DFT results

free-standing (110) slab of tetragonal (P42/nmc) HfO2 with 6 cation layers, Miller indices based on a 3.6 × 3.6 × 5.2 Å unit cell, each surface carrying 2 extra O in peroxide form per 26 Å² cell by one-shot HSE06 on r²SCAN+rVV10 orbitals and geometries (remark: not checked against measurements) -> surface energy per unit area (mean of both faces, relative to the crystal and free O2 at 0 K) 2.02 J m-2, E_rel w.r.t. monoclinic P21/c bulk and O2(g) at 0 K 702.9 meV per cation, E_rel of the parent crystal (reference: bulk monoclinic P21/c) 155.5 meV per cation